La2TaMoN5 (P21, #4) / DFT (r2SCAN) / B: 89.4 GPa / elastic anisotropy index Aᵁ: 0.64
Ca3PtZn3 (C2/m) / DFT (r2SCAN) / electric field gradient (EFG) Vzz at platinum nuclei: -12.5 ×10²¹ V/m² / electric field gradient asymmetry η at the platinum nucleus: 0.29
GaAs0.0625Sb0.9375/AlP0.25Sb0.75 heterojunction, (001) orientation, at the in-plane lattice constant of GaSb / HSE06+SOC (remark: the electron barrier from the first layer into the second and hole barrier from the first layer into the second missed their lab checks) / conduction band discontinuity ΔEc (positive if higher in the second layer): 0.251 eV
GeSi3O8 (P3221, #154), Al_Ge, Δμ at the growth limit of lowest defect ΔHf / r2SCAN with HSE06 band edges (remark: further charges may be stable) / formation energy with the Fermi level at midgap: 0.56 eV
Rb2AcUSe4 (P2/m, #10) / r2SCAN+rVV10 / calculated Eg (direct): 0.31 eV
Na/InAlAs2(110) interface / r2SCAN with HSE06 band edges (remark: this method failed a lab check: a barrier's change between two contacts on one III–V crystal; this method failed a lab check: a barrier's change between two nitrides or other such compounds on Si or Ge) / Schottky barrier Φn: 0.30 eV
C10H10N4NiS4 (C2/c, #15) / r2SCAN+rVV10 shifted to the HSE06 gap / 589 nm absorption coefficient due to k-conserving transitions: 0.0050 per μm
La2Cu2O2TeSe (P4mm, #99), mobile electrons / HSE06+SOC / maximum S²σ/τ at room temperature: 11 ×10¹⁰ W/(m K² s) / maximum S²σ/τ at 600 K: 43 ×10¹⁰ W/(m K² s) / maximum S²σ/τ at 900 K: 75 ×10¹⁰ W/(m K² s)